Compound & Space group & System & Theory & Remark & Result \\
\hline
AlN & Fm-3m & +1.5% uniaxial strain along [001], other dimensions held & MEAM (force field) & - & energy relative to the unstrained structure 2.630 meV per atom; uniaxial normal stress (compression negative) 6.270 GPa \\
GaHf$_4$Se$_8$ & F$\bar{4}$3m, No. 216 & - & r2SCAN & - & density of states within about 0.4 eV of the Fermi energy 0.420 states/eV per atom \\
Ti2Ni2In & P4/mbm & - & LDA & - & reflectance R at λ = 589 nm 58.52 %; index of refraction at 589 nm 3.514; extinction coefficient k at 589 nm 3.676; index of refraction at 193 nm 1.364; extinction coefficient k at 193 nm 2.232 \\
Nb2SSi & P63/mmc & - & PBEsol & - & bulk modulus 177 GPa \\
Ta$_3$B$_4$ & Immm, No. 71 & - & rev-vdW-DF2 & doubtful: it includes the strain energy of another functional's geometry & formation energy from the elements -0.8 eV atom⁻¹ \\
Hg2Cd4SeSTe4 & C222 & +1% biaxial strain in the (001) plane, other dimensions held & GAM & - & energy relative to the unstrained structure 0.760 meV per atom; average in-plane stress (σ$_{xx}$ + σ$_{yy}$)/2 (tensile > 0) 0.650 GPa \\
ZrAl$_2$O$_5$ & Cmcm, No. 63 & - & rigid-ion Morse (force field) & without LO-TO splitting & maximum zone-center phonon frequency (no LO-TO splitting) 1025 1/cm \\
SnSc$_3$ & Pm$\bar{3}$m, No. 221 & - & r²SCAN+SOC & - & density of states within about 0.2 eV of the Fermi energy 2.010 states/eV per atom \\
Al$_3$GaInY$_2$N$_7$ & Cm, No. 8 & - & evGW0@r²SCAN & - & calculated band gap E$_g$ 2.8 eV \\
PbAu$_5$Ge & P4/mmm, No. 123 & - & MACE-MPA-0 (machine-learned potential) & - & C$_{44}$ 2.40 GPa; Voigt-Reuss-Hill Poisson ratio ν$_{VRH}$ 0.476; longitudinal sound velocity v$_l$ (polycrystalline) 2.470 km s⁻¹; transverse acoustic velocity v$_T$ in polycrystalline form 0.528 km s⁻¹; Debye temperature (elastic) 65.50 K \\
AgRb$_4$H$_5$ & R$\bar{3}$m, No. 166 & - & vdW-DF2 & - & conduction-band effective mass 0.52 m_e \\
La2AlInO6 & R-3 & - & TASK & - & median optical transition energy 10.20 eV \\